DFT results

r2SCAN meta-GGA gives YScIn2N4 in R-3m, rhombohedral (uniaxial [11-20] strain of -3%) a cell volume per atom of 12.6 Å^3/atom.
DFT (PBE) predicts that InGaAl2As2Sb2 in Pm has a cell volume per atom of 28.4 Å^3/atom.